First-principles data

(010) PbS surface (space group P21/m), 8.0 Å thick film
functional: r2SCAN
surface energy: 0.25 J/m²

ZnGa2S4 (space group P-42m)
functional: LDA
calculated widest gap near the Fermi level: 1.931 eV
calculated gap between filled and empty levels: 1.931 eV

Mg4ZrNb3N8 (space group R-3m), neutral N self-interstitial (N_i), 32-atom simulation cell, with respect to the elemental phases
functional: HSE06
remark: doubtful: it includes the strain energy of another functional's geometry
formation energy: 3.23 eV

Cd2Zn6SeSTe6 (space group Cm)
functional: r2SCAN
electron effective mass: 0.13 electron masses

MgLa2Ni3Sb4 (space group P-4m2), neutral La vacancy (V_La), calculated in a cell of 30 atoms
functional: HSE06
density of states within about 0.4 eV of the Fermi level: 0.321 states/eV per atom

U2Ni2In (space group P4/mbm)
functional: LDA
magnetic moment: 0.40 μB per atom

BaCuSb (space group P63/mmc), (11-20) surface, 6.8 Å film
functional: r²SCAN+D3(BJ)
ionization energy: 3.55 eV

HfCoSi3 (space group Cmmm), (100) surface, 5.7 Å film
functional: vdW-DF-cx
work function: 4.63 eV

(100) Ti5MoCu2 surface (space group I4/mmm), 8.9 Å thick film
functional: r2SCAN
surface energy: 2.03 J/m²

La2Pd4AuAl3 (space group P-4m2), neutral Al-on-La antisite defect (Al_La), 40-atom simulation cell, with respect to the elemental phases
functional: MACE-MPA-0 (machine-learned potential)
formation energy: 2.19 eV

La2Ga2Sn (space group P4/mbm), neutral Ga vacancy (V_Ga), 30-atom simulation cell, with respect to the elemental phases
functional: r2SCAN
formation energy: 1.22 eV

K2HgSiTe4 (space group I-42m), In-for-Hg substitution (In_Hg), 1 out of 4
functional: r2SCAN
lattice constant a: 8.630 Å
lattice constant c: 7.236 Å
mean distance from the doped site to its 4 nearest neighbours: 2.888 Å
change in volume per atom: -0.191 %

Ag5Cu2 (space group R-3m), (11-20) surface, 7.0 Å film
functional: PBEsol
remark: doubtful
density of states within about 0.2 eV of the Fermi level: 0.326 states/eV per atom

Cu2CdSnSe3Te (space group P1)
functional: HSE06
calculated widest gap near the Fermi level: 0.722 eV
calculated gap between filled and empty levels: 0.722 eV

LaFeIrSi2 (space group I-4m2), (100) surface, 12.2 Å film
functional: PBEsol
work function: 4.03 eV

Pd4NiPt4 (space group I4/mmm)
functional: HISS
density of states within about 0.4 eV of the Fermi level: 0.404 states/eV per atom
spin polarisation near the Fermi level: -49.60 %
largest spin moment on one atom: 1.510 μB